Computed values

At the GGA-PBE level, HfTiCN (P3m1) (superlattice with a 1 + 1 repeat) shows an electronic density of states near the Fermi level (within about 0.4 eV) of 0.370 states/eV per atom.

According to LDA, a 2D sheet of NbSSe has an electronic density of states near the Fermi level (within about 0.2 eV) of 0.906 states/eV per atom.